crystal, symmetry, functional, energy relative to the fcc structure [meV/atom]
hexagonal Xe, No. 194, LDA, -0.05
Kr, P63/mmc, SevenNet-0+D3(BJ) (machine-learned potential), -0.01
hexagonal close-packed Ar, -, r2SCAN+D3(BJ), 0.00
cubic Rh, No. 229, MEAM (force field), 272.8
cubic Rn, No. 229, rVV10, 11.93